Calculated properties

SrC8 (space group Fddd, orthorhombic) was studied in r2SCAN, where its volume-normalized absorption cross section of a small nanosphere in water (400–700 nm) equals 66 μm²/μm³ and its volume-normalized absorption cross section of a small nanosphere in water (700–1350 nm) equals 8.8 μm²/μm³.
Within r2SCAN, MgPd2Zn2 (space group P4/mbm, tetragonal) is found to have a DOS at EF of 0.35 per eV per atom.
Within r²SCAN+rVV10 shifted to the HSE06 gap, SrMgSnSe4 (space group Fdd2, orthorhombic) is found to have a long-wavelength limit of the optical refractive index n∞ of 2.41, a high-frequency relative permittivity of 5.79, a n(589 nm) of 2.59, an optical anisotropy Δn in the long-wavelength limit of 0.178, a Δn(589 nm) of 0.248 and an Abbe value of 8.4.
Within r2SCAN, Sr5Pd2Ga (space group I4/mcm, tetragonal) is found to have a ħω_p of 1.88 eV, an rms Fermi velocity ⟨v_F²⟩^(1/2) of 3.79 ×10⁵ m/s, a figure of merit ρ0λ of 55.2 ×10⁻¹⁶ Ω m², a minimum unscreened plasma frequency of 1.87 eV, a maximum Drude plasma frequency of 1.91 eV and a ρλ along the most favorable axis of 53.5 ×10⁻¹⁶ Ω m².
Within r2SCAN, SrMgAl (space group C2/m, monoclinic) is found to have a ρλ along the worst axis of 35.4 ×10⁻¹⁶ Ω m².
MgCr3(SO4)6 (space group R3) was studied in r²SCAN+U shifted to the HSE06 gap, where its ordinary index no at 589 nm (E ⊥ c) equals 1.35 and its real part of the refractive index for E ∥ c at 589 nm equals 1.11.
MgAl2TeO6 (space group C2/c, monoclinic) was studied in r2SCAN, where its B0 equals 110 GPa.
Mn2NbAl (space group Fm-3m) was studied in r2SCAN, where its ħω_p equals 4.29 eV, its rms Fermi velocity ⟨v_F²⟩^(1/2) equals 3.79 ×10⁵ m/s, its figure of merit ρ0λ equals 10.9 ×10⁻¹⁶ Ω m² and its spin polarisation of the current equals 14 %.